Calculated properties

| crystal | case | theory | remark | result |
|---|---|---|---|---|
| α-AlF3(11-20) | ligand transfer F* + Hhfac → hfac* + HF, which hands hfac to a top Al atom (originally bonded to 5 F), 1.39 nm² supercell | HSE06-D3(BJ)//r²SCAN+rVV10 | r2SCAN+rVV10 missed its lab check on barriers | energy barrier from the adsorbed state 1.40 eV; energy of the transition state relative to the isolated reactants -0.18 eV; ETS − E_products(ads) 0.38 eV |
| bare W(110) | S atom (bonded to 2 H, and to 2 W of the surface) of intact adsorbed H2S, coverage 0.88 per nm² | r²SCAN ΔSCF on r²SCAN+rVV10 geometries | not checked against measurements; at best metastable, as a reacted form is lower | work-function-corrected S 2p3/2 binding energy shift vs. S with 2 bonded H neighbours in H2S vapour (Φ of the adsorbate-free surface added) -0.97 eV; sulfur 2p3/2 chemical shift (initial-state part, relative to sulfur bonded to 2 H in H2S vapour, after adding the work function of the surface without adsorbates) 2.87 eV; final-state (FS) term of the S 2p3/2 CLS (ref. S bound to 2 H in H2S gas, adsorbate-free surface WF added) -3.84 eV |
| amorphous In-Zn oxide (In:Zn = 1:2) | O atom (bonded to 4 Zn; 3.22 Å from the defect) at interstitial H (charge -1; as H on metal; nearest metals Zn at 1.7 Å, Zn at 1.7 Å, Zn at 2.6 Å, Zn at 2.7 Å and Zn at 2.9 Å) | r2SCAN meta-GGA | not checked against measurements; a learned potential made the glass; usually not the lowest form at this charge; includes a lasting rearrangement of the glass; without the cell's charged background, about 0.2 eV higher per unit of positive charge; with the core hole its sign may differ | initial-state ΔBE(O 1s) vs. the O mean in the defect-free film 0.09 eV; initial-state oxygen 1s core-electron binding energy minus that of the same atom without the defect 0.11 eV |
| GaN(10-10) with 1.0 × 10¹⁴ NH2 cm⁻² replaced by Br, starting from one NH2 per top Ga and one H per top N | 0.99 nm² supercell | r²SCAN+rVV10 | - | mean net atomic charge (Bader) before modification, surface Ga that gains 1 added Br neighbours 1.69 e; avg. Bader partial charge, surface Ga carrying 1 added Br, after modification 1.62 e; mean Ga–N back-bond length before modification, for back bonds that stay intact, surface Ga bonded to 1 of the added Br 1.955 Å; mean Ga–N back-bond length after modification, intact back bonds of surface Ga bonded to 1 added Br 1.929 Å |